{"formula": "Pd4Gd3 (10-10)", "sg": "R-3", "xc": "r2SCAN", "surface energy [J/m^2]": 1.18}
{"formula": "InZn2CuSe4", "sg": "I-42m", "xc": "r2SCAN+rVV10", "rigidity modulus [GPa]": 26, "modulus of elasticity [GPa]": 69}
{"formula": "CaGeN2", "sg": "I-42d", "xc": "an optimally tuned hybrid with spin-orbit coupling", "computed band gap [eV]": 4.34}
{"formula": "Pd5Te", "sg": "C2/m", "case": "(110) surface", "xc": "r2SCAN+rVV10", "electron work function [eV]": 4.92}
{"formula": "Mg6Se5S", "sg": "C2/m", "xc": "Boltzmann equation in the hybrid HSE06", "max-to-min anisotropy ratio of the phonon thermal conductivity at room temperature from HSE06 BTE calculations": 1.42, "LTC in the most thermally resistive direction at room temperature from the phonon Boltzmann equation at the HSE06 level [W/mK]": 3.54, "mean phonon Γ/ω (HSE06, 300 K) [%]": 3.5, "average lattice thermal conductivity at room temperature from the Boltzmann transport equation (HSE06) [W/mK]": 4.29}
{"formula": "ZnMoN2", "sg": "P63/mmc", "xc": "r2SCAN", "bulk modulus B [GPa]": 276}
{"formula": "K2MgSnTe4", "sg": "I-42m", "xc": "derived from AMSET without the carriers' screening of phonons (r2SCAN's bands fitted to HSE06's, with spin-orbit coupling), and from the phonons' Boltzmann equation (r2SCAN+rVV10)", "p-type zT_max at 600 K with κ_lat extrapolated from 300 K": 0.653}
{"formula": "melilite-type MgSr2Ge2O7", "xc": "r2SCAN+rVV10", "D_calc [g/cm³]": 4.31, "energy relative to competing phases [meV/atom]": 3, "cohesion energy [eV per atom]": 5.44}
{"formula": "Sc2GeS", "sg": "R-3m", "xc": "anisotropic Eliashberg theory in r2SCAN", "anisotropic Eliashberg Tc (r2SCAN, with any spin-orbit correction) [K]": 0.0}
{"formula": "PbTi2O6", "sg": "Pbcn", "xc": "r2SCANh", "formation energy from the elements [eV per atom]": -2.54}
{"formula": "Na4Fe(P3O9)2·2H2O", "sg": "P-1", "xc": "Boltzmann equation in r2SCAN+U", "remark": "without scattering by spins", "maximum-to-minimum directional phonon thermal conductivity ratio at room temperature from r²SCAN+U": 1.36, "lattice thermal conductivity along the least conductive direction at room temperature (r2SCAN+U) [W/mK]": 0.87, "directionally averaged κL at room temperature (BTE, r2SCAN+U) [W/mK]": 1.05}
{"formula": "ZrZnCs2Se4 (012)", "sg": "Fddd", "xc": "r2SCAN+rVV10", "surface energy [J/m^2]": 0.24}